Simulation summary

In experiments on TiCl3 (R-3), the formation enthalpy is -691 kJ/mol, or -1.79 eV/atom (α, BiI3 type). Within PBE+D3(BJ), α-TiCl3 in R-3 is found to have a formation energy of -1.70 eV per atom.

Within PBEsol, CaLiMg2 in P4/mmm is found to have a softest optical mode frequency at q = 0 (negative if unstable) of 153.4 cm⁻¹.

H_i^{0} in MgNiO2 in C2/m (24-atom cell) was studied in PBE (remark: doubtful), where its net spin magnetic moment per cell equals 5 μ_B and its maximum local spin moment equals 1.446 μ_B.

Within rSCAN, Al5As3GaP3 in P31m is found to have a computed energy band gap of 1.66 eV.

Within r2SCAN, the (110) surface of Ba2YNbO6 in Fm-3m (9.0 Å film) is found to have a CBM depth below vacuum of 2.76 eV.

Within PBE, the (10-10) surface plane of CdPbSSe in P6_3mc (3.6 Å film) is found to have a CBM depth below vacuum of 3.69 eV.

Within PBE, V_Al^{0} in Al2NP in R-3m (28-atom cell) is found to have a D(E) averaged from about 0.4 eV below to about 0.4 eV above EF of 0.152 states/eV per atom.

Within LDA, Ga5P2Bi3 in Imm2 is found to have a D(E) averaged from about 0.4 eV below to about 0.4 eV above EF of 0.108 states/eV per atom.

A two-dimensional crystal of Ga5InTe6 in Cm (1 layer) was studied in r2SCAN+D3(BJ), where its cleaving energy equals 0.25 J/m^2.

Within PBE0@PBE, As_P (site 2 of 3) in a sheet of silicon phosphide (1 in 18) (remark: doubtful) is found to have an ionisation energy of 6.54 eV.

Experiment gives bulk PdTe2 (C6, P-3m1) a band gap of 0 eV (a metal, no gap). The (10-10) surface plane of palladium ditelluride in P-3m1 (7.0 Å film) was studied in r2SCAN+rVV10, where its computed energy band gap equals 0.00 eV.

Within PBEsol, ordered Zn0.25Cd0.75SeO3 in P-1 is found to have a theoretical density of 5.836 g cm⁻³, a mean distance to the closest neighbouring atom of 1.831 Å, a lattice constant a of 5.220 Å, a lattice constant b of 6.187 Å, a lattice constant c of 8.023 Å and an average distance from Cd to its 6 nearest neighbors of 2.326 Å.